DFT results

At the HSE06 level, cubic double perovskite barium magnesium tungstate shows a theoretical band-gap energy of 4.34 eV.
At the r2SCAN+U level, Fe1 Li3 Ni1 O8 Sc3 [C2] shows a theoretical band-gap energy of 2.78 eV.
According to HSE06, caesium nitrite [P3$_{1}$21] has a theoretical band-gap energy of 4.53 eV.
At the HSE06 level, Sr3ZnGaAsO4 [P4/nmm] shows a theoretical band-gap energy of 1.06 eV.
According to r²SCAN, B2 Ge1 Re5 Ta2 [P4/mbm] has a theoretical band-gap energy of 0.00 eV.
According to HSE06, Bi1 O1 Rb3 [Cm] has a theoretical band-gap energy of 1.24 eV.
At the r²SCAN level, As1 Pd2 Pt1 [Pnma] shows a theoretical band-gap energy of 0.00 eV.
According to HSE06, Cs2 Mg1 Te2 [P4$_{2}$/mnm] has a theoretical band-gap energy of 1.90 eV.
At the PBEsol level, Ag2 Ba2 Nd1 [P4/mbm] (remark: 4f levels left out) shows a theoretical band-gap energy of 0.00 eV.
According to HSE06, Cu3 K1 S4 W1 [P2] has a theoretical band-gap energy of 0.77 eV.
According to HSE06, Na1 Nb1 Se2 [P6$_{3}$/mmc] has a theoretical band-gap energy of 1.00 eV.
At the r²SCAN level, Mg3 Pd20 Si6 [Fm$\bar{3}$m] shows a theoretical band-gap energy of 0.00 eV.